1. Ba5Br5Ga [C2/m, #12]: r2SCAN+rVV10 ρλ figure of merit along the worst transport axis 187 ×10⁻¹⁶ Ω m²
2. Pt4Zn3Zr2 [C2/m, #12]: DFT (r2SCAN) ρλ figure of merit along the worst transport axis 39.1 ×10⁻¹⁶ Ω m²
3. AcCe3La2N6 [C2/m, #12]: DFT (r2SCAN) ρλ figure of merit along the worst transport axis 42.2 ×10⁻¹⁶ Ω m²
4. La12Si5Sn [Immm, #71]: DFT (r2SCAN) ρλ figure of merit along the worst transport axis 72.0 ×10⁻¹⁶ Ω m²
5. ordered Zr0.5Ti0.5Te2 [C2/m, #12]: r2SCAN+rVV10 ρλ figure of merit along the worst transport axis 88.1 ×10⁻¹⁶ Ω m²
6. Ag2Au5Ga [Pbam, #55]: DFT (r2SCAN) ρλ figure of merit along the worst transport axis 16.3 ×10⁻¹⁶ Ω m²
7. Ga2Ir3S2 [R-3m, #166]: DFT (r2SCAN) ρλ figure of merit along the worst transport axis 17.0 ×10⁻¹⁶ Ω m²
8. Y2ZrRh3 [P-3m1]: DFT (r2SCAN) ρλ figure of merit along the worst transport axis 14.4 ×10⁻¹⁶ Ω m²
9. AmTiSi3O9 [P-6c2]: r2SCAN+U ρλ figure of merit along the worst transport axis 457 ×10⁻¹⁶ Ω m², transport spin polarization Pt 100 %
10. In2Sn9Sr3 [Immm, #71]: DFT (r2SCAN) ρλ figure of merit along the worst transport axis 29.8 ×10⁻¹⁶ Ω m²
11. CaTiTaIr2 [I-4m2]: DFT (r2SCAN) ρλ figure of merit along the worst transport axis 17.8 ×10⁻¹⁶ Ω m²
12. MgAlB4 [Immm]: DFT (r2SCAN) ρλ figure of merit along the worst transport axis 13.5 ×10⁻¹⁶ Ω m²
13. Ge2IrSr [Cmcm, #63]: DFT (r2SCAN) ρλ figure of merit along the worst transport axis 30.4 ×10⁻¹⁶ Ω m²
14. Ni7Pt5 [C2/m]: DFT (r2SCAN) ρλ figure of merit along the worst transport axis 12.2 ×10⁻¹⁶ Ω m², transport spin polarization Pt 17 %
15. LaRhBi2 [C2/c]: r2SCAN+rVV10 ρλ figure of merit along the worst transport axis 31.5 ×10⁻¹⁶ Ω m²
16. In2Sr3Zn9 [Immm, #71]: DFT (r2SCAN) ρλ figure of merit along the worst transport axis 18.2 ×10⁻¹⁶ Ω m²
17. F8Np2Tl [C2/m, #12]: r2SCAN+U ρλ figure of merit along the worst transport axis 330 ×10⁻¹⁶ Ω m²
18. Cu3Ag2Au3 [Immm]: DFT (r2SCAN) ρλ figure of merit along the worst transport axis 10.4 ×10⁻¹⁶ Ω m²
19. CuGa4 [Cmmm]: DFT (r2SCAN) ρλ figure of merit along the worst transport axis 9.24 ×10⁻¹⁶ Ω m²
20. NbMnRu2 [P4/mmm]: DFT (r2SCAN) ρλ figure of merit along the worst transport axis 24.3 ×10⁻¹⁶ Ω m²
21. TiIr5Ga4 [P4/mmm]: DFT (r2SCAN) ρλ figure of merit along the worst transport axis 151 ×10⁻¹⁶ Ω m²
22. Pd4Pt3Au [C2/m]: DFT (r2SCAN) ρλ figure of merit along the worst transport axis 9.62 ×10⁻¹⁶ Ω m², transport spin polarization Pt 25 %
23. GaPd5Te [P4/mmm, #123]: DFT (r2SCAN) ρλ figure of merit along the worst transport axis 20.1 ×10⁻¹⁶ Ω m²
24. CsO8Pt4 [R-3m, #166]: DFT (r2SCAN) ρλ figure of merit along the worst transport axis 406 ×10⁻¹⁶ Ω m², transport spin polarization Pt 100 %
25. LaPdPtIn2 [P4/nmm]: DFT (r2SCAN) ρλ figure of merit along the worst transport axis 33.7 ×10⁻¹⁶ Ω m²
26. Al3RuSc4 [P4/mmm, #123]: DFT (r2SCAN) ρλ figure of merit along the worst transport axis 28.4 ×10⁻¹⁶ Ω m²
27. NiRh2Y2 [Immm, #71]: DFT (r2SCAN) ρλ figure of merit along the worst transport axis 26.1 ×10⁻¹⁶ Ω m²
28. Pd5RhSn2 [Pbam, #55]: DFT (r2SCAN) ρλ figure of merit along the worst transport axis 18.3 ×10⁻¹⁶ Ω m²
29. SrLa3P4 [P2/c]: r2SCAN+rVV10 ρλ figure of merit along the worst transport axis 24.8 ×10⁻¹⁶ Ω m²
30. Rh5SiSn [P4/mmm, #123]: DFT (r2SCAN) ρλ figure of merit along the worst transport axis 10.8 ×10⁻¹⁶ Ω m²
31. Sc2Sn3 [Fdd2]: DFT (r2SCAN) ρλ figure of merit along the worst transport axis 27.3 ×10⁻¹⁶ Ω m²
32. Ba8SrIn2 [Imm2]: DFT (r2SCAN) ρλ figure of merit along the worst transport axis 171 ×10⁻¹⁶ Ω m², transport spin polarization Pt 82 %